First-principles data

Compound & Symmetry & System & Functional & Remark & Result \\
\hline
Hg₇Br₄ & P2/m, no. 10 & - & r2SCAN+D4 & - & volume 32.1 Å³/atom \\
LiAsTe₂ & Cc, no. 9 & - & r2SCAN+rVV10 & - & volume 26.8 Å³/atom \\
lithium niobate-type MgGeO₃ & - & - & r2SCAN+rVV10 & - & magnetic moment 0.00 μB/atom \\
ArTiH₂Se₄ & Pmn2₁, no. 31 & element: Se & r2SCAN, with a core hole & - & mean Se 3d5/2 binding energy with a core hole 54.33 eV; range of the Se 3d5/2 binding energies over the sites 1.74 eV \\
KZr2CO2 & P-3m1 & - & DFT (r2SCAN) & - & density 5.29 g/cm³; energy above competing phases 19 meV/atom; cohesive energy 6.47 eV/atom; states at Fermi level 0.16 per eV per atom \\
AlOCl & Pca21 & - & DFT (r2SCAN) & - & electronic permittivity 2.54 \\
Mg₂SrN₂ & P3̄m1, no. 164 & - & DD-r2SCANH with spin-orbit coupling & - & excess of the least direct gap over the band gap by DD-r2SCANH 0.00 eV \\
RbW3O9 & P6/mmm & - & DFT (r2SCAN) & - & spin polarisation of the current, negative for the minority spin 0.0 %; lowest plasma frequency of any direction 2.83 eV; highest plasma frequency of any direction 4.72 eV; resistivity times mean free path 31.6 10⁻¹⁶ Ω m²; resistivity times mean free path, along the best axis 18.4 10⁻¹⁶ Ω m²; resistivity times mean free path, along the worst axis 49.2 10⁻¹⁶ Ω m² \\
Cu₂KSe₂ & I4/mmm, no. 139 & - & DFT (r2SCAN) & - & formation energy -0.65 eV/atom \\
AuFeSe₂ & I4̄2d, no. 122 & - & DFT (r2SCAN) & - & theoretical band gap 0.27 eV \\
P4O7 & P1 & - & r2SCAN, on the structure from HSE06 & - & electronic permittivity in r2SCAN 2.54 \\
SnEuCaCl₆ & P3m1, no. 156 & - & r2SCAN+rVV10 & the magnetic order is undecided & magnetic moment 0.78 μB/atom \\
AlAuMg & F4̄3m, no. 216 & - & r2SCAN, from the optical spectrum & - & plasma energy of the free electrons 7.79 eV \\
Cu₅Li₉Si₅ & I4̄, no. 82 & wavelength: 532, thickness: 10 & PBEsol, from the optical spectrum & - & plasma energy of the free electrons 6.14 eV \\
AuCu3-type In₃Y & - & - & DFT (r2SCAN) & - & formation energy -0.53 eV/atom \\
ZrBr₄ & I4/mmm, no. 139 & - & r2SCAN+rVV10 & without LO-TO splitting & highest zone-center phonon 266 cm-1 \\